Simulation summary

Q: What does ωB97M-V//r2SCAN+rVV10 give for EtOH adsorbed on aminated monoclinic HfO2(001), with 3.8 bridging NH2 and 3.8 bridging OH per nm² (0.95 intact molecules per nm²) (remark: not checked against measurements; the surface is metastable, as it has a lower form)?
A: The adsorption energy (negative if bound) is -1.11 eV.